ZrSSe/ZrSe2 heterobilayer (top/bottom) in AbC/AcB stacking, upper layer S-Zr-Se bottom to top, sites labeled bottom to top, uppercase for anions and lowercase for cations, strained to the same lattice parameter by rev-vdW-DF2 (remark: not checked against measurements) => energy of the valence band top measured from the vacuum level above -5.684 eV, CBM vs. vacuum (top surface) -5.380 eV
4H-silicon carbide in P63mc, no. 186, Si_C-B_C complex, energetically preferred configuration in each charge state by HSE (remark: not checked against measurements) => thermodynamic transition level ε(+1/0) relative to the valence band maximum at a hydrostatic volumetric strain of -1.5% 1.120 eV, thermodynamic transition level ε(+1/0) relative to the valence band maximum at a hydrostatic volumetric strain of +1.5% 1.021 eV, (+1/0) charge transition level above the VBM at -2% biaxial strain in the (001) plane 1.282 eV, (+1/0) charge transition level above the VBM at +2% biaxial strain in the (001) plane 0.751 eV, Fermi level above EV at which the stable charge state changes between +1 and 0, for the lowest-energy defect orientation at -1% strain under uniaxial stress along [100] 1.168 eV, Fermi level above EV at which the stable charge state changes between +1 and 0, for the lowest-energy defect orientation at +1% strain under uniaxial stress along [100] 1.036 eV
amorphous Ga-Zn oxide (Ga:Zn = 1:1), O atom (of a hydroxyl; neighbours Ga at 1.88 Å (which has 5 O), Zn at 2.12 Å (4 O); H at 0.970 Å; 0.97 Å from the defect) at interstitial H (charge +1; as a hydroxyl; nearest metals Ga at 2.4 Å, Zn at 2.7 Å, Ga at 2.8 Å, Zn at 2.8 Å and Ga at 3.4 Å), 1 eV broadening, energy scale calibrated to ZnO's measured peak by r²SCAN with half a core hole (remark: such values missed their lab check; a learned potential made the glass) => onset energy of the oxygen K-edge NEXAFS spectrum at the 0.25 Mb level 534.25 eV, centre of gravity of the oxygen K-edge X-ray absorption spectrum over 528–548 eV 540.00 eV, energy position of peak 1 of 2 in the O K-edge X-ray absorption near-edge structure 538.2 eV, O K-edge absorption peak energy (2nd of 2 peaks) 540.3 eV
clean TiC(100) surface, ordered monolayer of the phosphonic acid C12H27O3P (R-PO(OH)2 → RPO3H* + ½ H2, R = dodecyl), 4.29 molecules/nm², 2 per cell by r²SCAN+rVV10 on rev-vdW-DF2 geometries (remark: not checked against measurements) => reaction energy per molecule relative to the uncoated surface and gas-phase molecules (negative = favorable) -2.85 eV, φ (uncoated substrate) 4.55 eV
the aqueous cleavage of the Si-O bond of Si(NH2)3-OSiH3 (a cluster model of silicon oxynitride) by two HF, 3 further explicit waters, etchant at 1 mol/L, its parts already together, associative path by PBE0-D3(BJ)/SMD//B3LYP-D4 (remark: this method missed its lab check; the change with temperature is unreliable; probably overstates the barrier, as another protonated group would leave first) => log10 of the Eyring rate constant per bond (s⁻¹) at 80 °C and 1 M preassociated etchant 2.1
aluminum nitride (AlN), Os_Al, charge 0, spin 1/2, about Cs symmetry, nucleus: Al with 4 N at 1.89 to 1.92 Å, 3.3 Å from the atom with the most spin, mean of 2 alike by DD-PBE0 on HSE06 geometries => ²⁷Al quadrupolar coupling constant 3.35 MHz, local spin population from Voronoi analysis 0.002 electrons
gaseous La(NH2), name: amidolanthanum by binary-encounter-Bethe (BEB) theory on G0W0 levels//ωB97X-D3(BJ) (remark: not checked against measurements) => 50 eV total electron ionisation (EI) cross-section 11.7 Å², 70 eV total electron ionisation (EI) cross-section 11.2 Å², 100 eV total electron ionisation (EI) cross-section 10.1 Å², 200 eV total electron ionisation (EI) cross-section 7.36 Å², 500 eV total electron ionisation (EI) cross-section 4.09 Å², 1000 eV total electron ionisation (EI) cross-section 2.43 Å²
ligand-exchange pathway from SiBr2(CH3)2 + Al(CH3)3 to SiBr(CH3)3 + Al(CH3)2Br in the gas phase by PBE0-D3(BJ)//ωB97X-D3(BJ) (remark: not checked against measurements) => singlet TS enthalpy relative to isolated reactants (T = 298 K) 75.8 kJ mol⁻¹
fluorinated (-111) facet of m-HfO2 (θ_F = 18.3 nm⁻²), surface Hf atom (bonded to 3 O and 4 F, and to F of the adsorbate; 2.2 Å below the adsorbate-free surface's top heavy atom) beside intact adsorbed hexafluorobutadiene, at a coverage of 0.76/nm² by r²SCAN ΔSCF on r²SCAN+rVV10 geometries (remark: its lab check passed, but had no case like this; the surface is metastable, as it has a lower form; its calibration, in a metal, may not carry over; less sure, as electrons probably drifted into a level that the hole pulls down; less sure for a transition metal in a compound) => Hf 4f7/2 binding energy (referenced to the vacuum level of the adsorbate-free surface, calibrated to one measured line) 24.80 eV
dysprosium(III) oxide (Dy2O3) in Ia-3, no. 206, Ru_i, under the most favourable growth conditions for the dopant, Δμ_Ru = 0 eV relative to the elemental phase by r²SCAN with HSE06 band edges (remark: a lower state may be missing; an unsure finite-size correction; the guest's 4f shell is frozen; not checked against measurements) => formation energy at the VBM for charge state +5 -4.85 eV, formation energy at the VBM for charge state +4 -4.62 eV, formation energy at the VBM for charge state +3 -3.96 eV
single Ru atom adsorbed at a close-packed step of Ni(100) by RPBE (remark: the adatom is metastable, as it's lower once it enters or rearranges the surface) => nearest-neighbor Ni distance at the step foot 2.44 Å, AIM atomic charge at the step's foot -0.01 e, unsigned Hirshfeld atomic spin moment at the foot of the step 2.13 μB
am-Ga2O3, O atom (bonded to 3 Ga; 2.46 Å from the defect) at interstitial H (charge -1; as H on metal; nearest metals Ga at 1.6 Å, Ga at 1.8 Å, Ga at 3.3 Å, Ga at 3.3 Å and Ga at 3.4 Å) by LAK on r²SCAN geometries (remark: such values missed their lab check; a learned potential made the glass; usually not the lowest form at this charge) => ¹⁷O quadrupole coupling constant (C_Q) 5.29 MHz